Simulation summary

- gas-phase dissociative ionization e⁻ + MoO(acac) → Mo(acac)⁺ + O + 2 e⁻, acac: acetylacetonato: ωB97M-V//ωB97X-D3(BJ) (remark: not checked against measurements; a ground state's spin is unsure) E_th (thermochemical, 0 K) 12.44 eV
- reaction [Hf(OH)4(H2O)2] + H2NSO3⁻ + H⁺ ⇌ [Hf(H2NSO3)(OH)3(H2O)2] + H2O in aqueous solution, ligand, in any protonation state: sulfamate: r²SCAN-D4/SMD//B3LYP-D4 with no outer waters and a literature proton hydration energy (remark: not checked against measurements, and ωB97M-V/SMD's mean absolute error on binding constants is 8.1 log units) log10(K_eq) at T = 25 °C 6.6
- amorphous oxide of Ga and Zn in the atomic ratio 1:5, Zn atom (neighbours O at 1.89, 1.95 and 2.01 Å; H at 1.64 Å; nearest metal Zn at 3.06 Å; 1.64 Å from the defect) at interstitial H (charge -1; as H on metal; nearest metals Zn at 1.6 Å, Zn at 1.8 Å, Zn at 1.9 Å, Zn at 3.3 Å and Zn at 3.4 Å): r²SCAN (remark: not checked against measurements; a learned potential made the glass; usually not the lowest form at this charge; without the cell's charged background, about 0.2 eV higher per unit of positive charge; with the core hole its sign may differ) initial-state zinc 1s core-electron binding energy minus its mean value in the film without defects 0.21 eV, initial-state Zn 1s core-level binding energy shift relative to the same atom in the defect-free structure 0.04 eV
- two-atom system of uncharged Mg and Xe in free space, lowest electronic state found, relative to the separated-atom limit: scalar-relativistic r²SCAN (remark: not checked against measurements) pair interaction energy at an interatomic distance of 0.5 Å 1234.5 eV, pair interaction energy at an interatomic distance of 0.6 Å 735.5 eV, pair interaction energy at an interatomic distance of 0.7 Å 456.9 eV, pair interaction energy at an interatomic distance of 0.8 Å 284.9 eV, pair interaction energy at an interatomic distance of 0.9 Å 182.4 eV, pair interaction energy at an interatomic distance of 1 Å 121.7 eV
- aqueous cleavage of the Si-O bond of Si(SiH3)3-OH (a cluster model of silicon) by HF2⁻, 3 extra explicit H2O, [etchant] = 1 M, associative pathway: LC-ωPBE-D3(BJ)/SMD//B3LYP-D4 (remark: this method missed its lab check; in ωB97M-V/SMD it lies below a neighboring minimum, so is no barrier from that side) ΔG‡ of the second TS (Si–O scission with H transfer, 25 °C) measured from the separated reactants 39.1 kJ mol⁻¹
- amorphous HfO2 with 6.7×10¹⁴ F atoms/cm², ligand transfer F* + SOCl2 → Cl* + SOFCl, which hands Cl to a top Hf atom (originally bonded to 5 F and 1 O), surface unit cell of 1.19 nm²: rev-vdW-DF2//r²SCAN+rVV10 (remark: r2SCAN+rVV10 missed its lab check on barriers; a higher saddle may lie on the way; a lower path may exist; one patch of a glass that a learned potential made; the barrier may be largely the molecule's release from another site; the surface is metastable, as it has a lower form) activation energy from the adsorbed state 1.11 eV, transition state energy with respect to the separated reactants 0.38 eV, reverse barrier from the adsorbed products 0.29 eV, overall activation energy with desorption included, taken as the largest climb from any state to a later one 1.11 eV
- CH3CH2C* dissociation to CH3CHC* + H* on the Al3Sc(111) surface exposing both Al and Sc: harmonic transition-state theory on rev-vdW-DF2 (remark: this method missed its lab check on barriers) base-10 logarithm of the forward reaction rate constant in s⁻¹ at 200 °C 9.4, base-10 logarithm of the forward reaction rate constant in s⁻¹ at 300 °C 10.1, base-10 logarithm of the forward reaction rate constant in s⁻¹ at 400 °C 10.6, base-10 logarithm of the per-site reverse rate constant in s⁻¹ at 300 °C and unit coverages 6.0
- TiAl in P4/mmm, B migration by the interstitial mechanism, in the fastest direction, along [001]: r²SCAN+rVV10 + harmonic transition-state theory on rescaled r²SCAN geometries and vibrations (remark: not checked against measurements; run without spin, though r2SCAN would give the crystal moments) log₁₀[D(100 °C)/(m² s⁻¹)] -35.4, log₁₀[D(400 °C)/(m² s⁻¹)] -21.9, log₁₀[D(800 °C)/(m² s⁻¹)] -15.7, apparent activation energy of the diffusion coefficient at 400 °C 2.24 eV, log10 of the diffusion pre-exponential factor D_0 (m²/s) at 400 °C -5.1
- amorphous SiO2 film surface with an areal OH density of 4.1/nm², reaction O-H* + Hf(NMe2)4 → O-Hf(NMe2)3* + HNMe2 (Hf(NMe2)4 = tetrakis(dimethylamido)hafnium) at a full inhibitor layer of 2,2,6,6-tetramethyl-3,5-heptanedione (enol) (bound by Hthd + OH* → C11H19O2* + H2O; 1.4 per nm²), less one molecule per cell,, supercell area 1.45 nm², p_gas = 10 Pa: transition-state theory on optB88-vdW//r²SCAN+rVV10 (remark: not checked against measurements; one patch of a glass that a learned potential made; other bonds change too; the slab has a lower form; with estimated vibrations) activation energy from the local Arrhenius slope for gaseous product desorption at 250 °C 1.84 eV, base-10 logarithm of the product desorption rate constant in s⁻¹ at 250 °C -0.9
- amorphous In-Ga oxide (In:Ga = 3:1), O atom (bonded to 3 In; to 4 In without the defect; 3.08 Å from the defect) at an O vacancy (charge 0; the missing O was bonded to 4 In; nearest metals In at 1.9 Å, In at 2.1 Å, In at 2.3 Å, In at 3.0 Å and Ga at 3.2 Å): HSE06 on r²SCAN geometries (remark: such values missed their lab check; a learned potential made the glass; it may ionize in a larger cell) ¹⁷O NMR quadrupolar coupling parameter C_Q 4.13 MHz
- gas-phase dissociative electron attachment e⁻ + Rh(thd) → Rh⁻ + thd, thd: 2,2,6,6-tetramethyl-3,5-heptanedionato: PBE0-D3(BJ)//ωB97X-D3(BJ) (remark: not checked against measurements; a ground state's spin is unsure; an atom's spin-orbit lowering may be too small) E_th (thermochemical, 0 K) 2.38 eV
- OH-terminated a-WO3 (4.1 OH/nm²) as a model for tungsten native oxide, reaction O-H* + MoO2(acac)2 → O-MoO(OH)(acac)2* (MoO2(acac)2 = bis(acetylacetonato)dioxomolybdenum), 1.46 nm² surface unit cell: r²SCAN+rVV10 (remark: one patch of a glass that a learned potential made) d_TS(H–O) of the bond formed in the reaction 1.01 Å, d_TS(Mo–O) of the bond formed in the reaction 2.62 Å, d_TS(O–H) of the bond cleaved in the reaction 1.58 Å, lower limit of the transition-state imaginary frequency 63 1/cm
- amorphous 5:1:6 indium-gallium-zinc oxide, O atom (neighbours Zn at 2.02 Å (which has 4 O), Zn at 2.03 Å (4 O), In at 2.21 Å (6 O), In at 2.31 Å (5 O); 3.19 Å from the defect) at an O vacancy (charge +1; the missing O was bonded to 2 In and 2 Zn; nearest metals In at 2.0 Å, Zn at 2.0 Å, In at 2.5 Å, Zn at 2.7 Å and Zn at 3.1 Å): LAK on r²SCAN geometries (remark: a learned potential made the glass; it may ionize in a larger cell; this form is never the stable one in HSE06) integrated s spin density within the atom's PAW sphere 0.006 electrons, atomic p spin population (PAW sphere) 0.034 electrons
- a-Si2N2O with mixed termination (1.7 NH2 + 3.4 OH + 3.4 NH per nm²), GeCl4 adsorbed, 1.18 nm² surface unit cell: transition-state theory on rev-vdW-DF2//r²SCAN+rVV10 (remark: not checked against measurements; includes a surface proton's move; one patch of a glass that a learned potential made; the slab has a lower form) activation energy of non-dissociative desorption at 250 °C (Arrhenius) 0.49 eV, log10 of the rate coefficient for molecular desorption in s⁻¹ at 150 °C 11.7, log10 of the rate coefficient for molecular desorption in s⁻¹ at 250 °C 12.8
- amorphous In-Ga-Zn oxide (In:Ga:Zn = 4:1:1), In atom (bonded to 6 O at 2.13 to 2.47 Å), defect-free, quenched sample 1: r²SCAN (remark: such values missed their lab check, which had only other elements; a learned potential made the glass; the sign means little, as η is near 1) ¹¹⁵In quadrupolar coupling constant C_Q 169 MHz, asymmetry parameter η of the electric field gradient tensor 0.95
- Rh(ads) on the CsCl-type RhAl(110) surface (Al/Rh termination), surface reconstruction not considered: PBEsol + transition-state theory with r²SCAN vibrations (remark: the same calculation in r2SCAN missed its lab check on pure metals' adatoms; uses lower magnetic states in which it wasn't relaxed) log10[D_d (cm²/s)] along [001] at T = 300 °C -9.6, log10 [δ_sD_s (cm³/s)] along [001], 100 °C, stoichiometric compound -50.1, log10 [δ_sD_s (cm³/s)] along [001], 300 °C, stoichiometric compound -35.9, log10 [δ_sD_s (cm³/s)] along [001], 400 °C, stoichiometric compound -31.9